When the point defect Ag_Si in diamond cubic Si (charge -2, spin 1/2, about C1 symmetry, nucleus: Si with 3 Si at 2.32 to 2.36 Å and 1 Ag at 2.44 Å, with the most spin) is calculated with PBEsol on HSE06 geometries, the net spin on the atom (in its Voronoi cell) is 0.174 electrons.